tetragonal BaIrGa6 (P4/mmm) / r²SCAN / magnetic moment 0.0 μB per atom
orthorhombic CaPdCu4 (Cmmm) / r²SCAN / magnetic moment 0.0 μB per atom
hexagonal Sc5Ge3 (P6_3/mcm) / r²SCAN / magnetic moment 0.0 μB per atom
orthorhombic ScNiSn (Pnma) / r²SCAN / magnetic moment 0.0 μB per atom